DFT results

- stannite copper zinc germanium sulfide in I-42m, tetragonal, negative charge carriers (e⁻): HSE06 with spin–orbit coupling absolute Seebeck coefficient S(T = 600 K) at doping level N = 1e+18 cm⁻³ -421 uV/K, absolute Seebeck coefficient S(T = 600 K) at doping level N = 1e+19 cm⁻³ -240 uV/K, absolute Seebeck coefficient S(T = 600 K) at doping level N = 1e+20 cm⁻³ -131 uV/K, absolute Seebeck coefficient S(T = 600 K) at doping level N = 1e+21 cm⁻³ -53 uV/K
- MgCdGe₂P₄ in I-4, tetragonal, T/K = 600: r2SCAN a-axis κ_ph within one 100 nm crystallite 3.2 W/m·K, single-grain lattice thermal conductivity κ_l (b axis, 100 nm grain) 3.2 W/m·K, phonon thermal conductivity in the c direction inside one 100 nm grain 2.8 W/m·K
- inverse perovskite Sr₃SnO: r2SCAN+rVV10 specific heat (300 K) 0.304 kJ/(kg K)
- barium hafnium oxide (Ba₆HfO₈) in Fm-3m, cubic, negative charge carriers (e⁻): HSE06 with spin–orbit coupling maximum S²σ/τ at 300 K 9.1 ×10¹⁰ W/(m K² s), maximum S²σ/τ at 600 K 30 ×10¹⁰ W/(m K² s), maximum S²σ/τ at 900 K 55 ×10¹⁰ W/(m K² s)
- KLiSi₂O₅ in P2₁, monoclinic: r2SCAN enthalpy of formation -2.80 eV atom⁻¹
- B2AsP in I-42d: r2SCAN first-neighbor distance r(B–P) 1.97 Å, first-neighbor distance r(B–As) 2.07 Å
- titanium vanadium oxide (Ti₃V₂O₉) in C2/c, monoclinic: r2SCAN+U maximum phonon wavenumber 806 cm^-1, average phonon frequency ⟨ω⟩ 387 cm^-1, Debye temp. (from avg. phonon frequency) 743 K, maximum phonon gap 0 cm^-1, zero-point energy 72.0 meV per atom, constant-volume specific heat capacity at 298 K 0.665 kJ/(kg K)
- titanium tantalum carbide (TiTaC₂) in R-3m, rhombohedral: r2SCAN phonon energy at which the cumulative resistivity at 77 K reaches 50% of its total 17 meV
- gadolinium iron aluminum sulfide (Gd₃FeAlS₇) in P6₃, hexagonal: r2SCAN and HSE06 stiffness matrix element C11 100 GPa, stiffness matrix element C12 48.9 GPa, stiffness matrix element C13 47.0 GPa, stiffness matrix element C33 102 GPa, stiffness matrix element C44 37.0 GPa
- CaFe2O4-type BaLa₂O₄, hole-type charge carriers: r2SCAN with spin–orbit coupling (remark: The holes are so heavy that they may hop rather than move in bands, which the calculation assumes) absolute Seebeck coefficient S(T = 300 K) at doping level N = 1e+18 cm⁻³ 698 uV/K, absolute Seebeck coefficient S(T = 300 K) at doping level N = 1e+19 cm⁻³ 500 uV/K, absolute Seebeck coefficient S(T = 300 K) at doping level N = 1e+20 cm⁻³ 304 uV/K, absolute Seebeck coefficient S(T = 300 K) at doping level N = 1e+21 cm⁻³ 126 uV/K
- praseodymium platinum boride (PrPt₃B) in P4mm, tetragonal: r2SCAN T_c (μ* = 0.10, no 4f moments) 0.00 K, T_c (μ* = 0.16, no 4f moments) 0.00 K
- SrH2 in P63/mmc, electrons: r2SCAN with spin–orbit coupling absolute Seebeck coefficient S(T = 600 K) at doping level N = 1e+18 cm⁻³ -600 uV/K, absolute Seebeck coefficient S(T = 600 K) at doping level N = 1e+19 cm⁻³ -402 uV/K, absolute Seebeck coefficient S(T = 600 K) at doping level N = 1e+20 cm⁻³ -212 uV/K, absolute Seebeck coefficient S(T = 600 K) at doping level N = 1e+21 cm⁻³ -69 uV/K